{"formula": "amorphous InGaZnO4 (cooled at 270 K/ps)", "case": "In atom (bonded to 5 O; 3.71 Å from the defect) at an O vacancy (charge 0; the missing O was bonded to 2 In and 2 Zn; nearest metals In at 1.4 Å, Zn at 2.0 Å, Zn at 2.0 Å, Zn at 3.3 Å and Ga at 3.3 Å)", "xc": "HSE06 on r2SCAN geometries", "remark": "such values missed their lab check, which had only other elements; a learned potential made the glass; the structure isn't a minimum in HSE06; includes a lasting rearrangement of the glass", "¹¹⁵In NQCC (C_Q) [MHz]": -256}